{"compound": "bare NiAl(110)", "system": "Cl atom (in Cl5Si2; bonded to Si; one of 5 alike) of reacted Si2Cl6 (split into Cl5Si2 (on Ni) and Cl (on Al and Ni)), coverage 1.08 per nm²", "method": "RPBE ΔSCF on r2SCAN+rVV10 geometries", "remark": "its lab check passed, but had no case like this; other products may be lower", "Cl 2p3/2 BE (vs. EF, one-point calibration to experiment) [eV]": 199.74}